Simulation summary

| Crystal | System | Functional | Remark | Result |
|---|---|---|---|---|
| a-Ga-Zn-O (cation ratio Ga:Zn = 1:2) | Zn atom (bonded to 4 O at 1.95 to 2.05 Å), defect-free, quenched sample 1 | r2SCAN with semicore states | such values missed their lab check; a learned potential made the glass; the sign means little, as η is near 1 | nuclear quadrupole coupling constant C_Q of ⁶⁷Zn -20.9 MHz |
| amorphous In-Ga-Zn oxide (In:Ga:Zn = 2:1:1) | Zn atom (bonded to 4 O; 3.34 Å from the defect) at an O vacancy (charge +2; the missing O was bonded to 1 In, 2 Ga and 1 Zn; nearest metals Ga at 2.1 Å, Ga at 2.2 Å, In at 2.7 Å, Ga at 3.0 Å and Zn at 3.1 Å) | HSE06 on r2SCAN geometries | such values missed their lab check; a learned potential made the glass; includes a lasting rearrangement of the glass; the sign means little, as η is near 1 | nuclear quadrupole coupling constant C_Q of ⁶⁷Zn -16.9 MHz |
| a-InGaZnO₄ (cooling rate 270 K/ps) | Zn atom (bonded to 4 O at 1.94 to 2.01 Å), defect-free, quenched sample 5 | DFT (r2SCAN) | such values missed their lab check; a learned potential made the glass | nuclear quadrupole coupling constant C_Q of ⁶⁷Zn 17.9 MHz; electric field gradient asymmetry parameter 0.37 |
| In-Ga-Zn oxide (amorphous, 1:1:4 metal atomic ratio) | Zn atom (bonded to 4 O; to 5 O without the defect; 2.37 Å from the defect) at an O vacancy holding one H (charge -1; as H on metal; the missing O was bonded to 1 In, 1 Ga and 2 Zn; nearest metals Zn at 1.6 Å, In at 1.6 Å, Zn at 2.1 Å, Zn at 2.4 Å and Ga at 2.9 Å) | DFT (r2SCAN) | such values missed their lab check; a learned potential made the glass; it may ionize in a larger cell; metals trap two of the electrons, and in HSE06 such forms are almost never as stable as charge +1 | nuclear quadrupole coupling constant C_Q of ⁶⁷Zn 20.3 MHz; electric field gradient asymmetry parameter 0.58 |
| In-Ga-Zn oxide (amorphous, 1:1:2 metal atomic ratio) | Zn atom (bonded to 4 O; 3.42 Å from the defect) at an O vacancy (charge +2; the missing O was bonded to 2 In and 2 Zn; nearest metals Zn at 2.1 Å, In at 2.1 Å, In at 2.5 Å, Zn at 2.7 Å and Zn at 3.3 Å) | DFT (r2SCAN) | such values missed their lab check; a learned potential made the glass | nuclear quadrupole coupling constant C_Q of ⁶⁷Zn 28.2 MHz; electric field gradient asymmetry parameter 0.70 |
| In-Ga-Zn oxide (amorphous, 3:1:1 metal atomic ratio) | Zn atom (neighbours O at 1.90, 1.91, 1.98 and 2.11 Å; nearest metal In at 3.06 Å; 2.87 Å from the defect) at interstitial H (charge +1; as a hydroxyl; nearest metals In at 2.6 Å, In at 2.7 Å, Zn at 2.9 Å, In at 2.9 Å and In at 3.1 Å) | HSE06 on r2SCAN geometries | such values missed their lab check; a learned potential made the glass | nuclear quadrupole coupling constant C_Q of ⁶⁷Zn 33.7 MHz; electric field gradient asymmetry parameter 0.12 |
| amorphous In-Zn oxide (In:Zn = 1:5) | Zn atom (bonded to 3 O; to 4 O without the defect; 1.66 Å from the defect) at an O vacancy (charge 0; the missing O was bonded to 4 Zn; nearest metals Zn at 1.4 Å, Zn at 1.7 Å, Zn at 2.1 Å, Zn at 2.5 Å and Zn at 3.6 Å) | DFT (r2SCAN) | such values missed their lab check; a learned potential made the glass | nuclear quadrupole coupling constant C_Q of ⁶⁷Zn -15.9 MHz; electric field gradient asymmetry parameter 0.79 |
| a-In-Zn-O (cation ratio In:Zn = 1:3) | Zn atom (bonded to 4 O and 1 H; to 5 O without the defect; 1.72 Å from the defect) at an O vacancy holding two H (charge 0; as two H on metals; the missing O was bonded to 2 In and 2 Zn; nearest metals Zn at 1.9 Å, Zn at 2.3 Å, In at 2.4 Å, In at 2.6 Å and Zn at 2.7 Å) | DFT (r2SCAN) | such values missed their lab check; a learned potential made the glass; includes a lasting rearrangement of the glass | nuclear quadrupole coupling constant C_Q of ⁶⁷Zn 13.7 MHz; electric field gradient asymmetry parameter 0.47 |
| In-Ga-Zn oxide (amorphous, 2:1:2 metal atomic ratio) | Zn atom (bonded to 4 O; 3.84 Å from the defect) at interstitial H (charge -1; as H on metal; nearest metals Zn at 1.5 Å, Zn at 1.9 Å, Zn at 2.3 Å, In at 2.7 Å and Zn at 3.3 Å) | HSE06 on r2SCAN geometries | such values missed their lab check; a learned potential made the glass; usually not the lowest form at this charge; includes a lasting rearrangement of the glass | nuclear quadrupole coupling constant C_Q of ⁶⁷Zn 28.9 MHz |
| a-Ga-Zn-O (cation ratio Ga:Zn = 1:1) | Zn atom (bonded to 5 O; 3.71 Å from the defect) at interstitial H (charge -1; as a hydroxyl; nearest metals Ga at 2.4 Å, Ga at 2.5 Å, Zn at 2.5 Å, Ga at 2.7 Å and Ga at 2.9 Å) | LAK on r2SCAN geometries | such values missed their lab check; a learned potential made the glass; metals trap two of the electrons, and in HSE06 such forms are almost never as stable as charge +1; includes a lasting rearrangement of the glass | nuclear quadrupole coupling constant C_Q of ⁶⁷Zn 13.4 MHz |
| amorphous In-Ga-Zn oxide (In:Ga:Zn = 1:3:6) | Zn atom (bonded to 4 O; 2.85 Å from the defect) at interstitial H (charge +1; as a hydroxyl; nearest metals Ga at 2.4 Å, In at 2.6 Å, In at 2.6 Å, Zn at 2.7 Å and Zn at 2.9 Å) | LAK on r2SCAN geometries | such values missed their lab check; a learned potential made the glass | nuclear quadrupole coupling constant C_Q of ⁶⁷Zn -21.2 MHz |
| amorphous Ga-Zn oxide (Ga:Zn = 1:5) | Zn atom (bonded to 3 O and 1 H; to 4 O without the defect; 1.78 Å from the defect) at an O vacancy holding one H (charge -1; as H on metal; the missing O was bonded to 1 Ga and 3 Zn; nearest metals Zn at 1.4 Å, Zn at 1.9 Å, Zn at 2.0 Å, Ga at 2.3 Å and Zn at 3.3 Å) | DFT (r2SCAN) | such values missed their lab check; a learned potential made the glass; it may ionize in a larger cell; metals trap two of the electrons, and in HSE06 such forms are almost never as stable as charge +1 | nuclear quadrupole coupling constant C_Q of ⁶⁷Zn 18.9 MHz; electric field gradient asymmetry parameter 0.74 |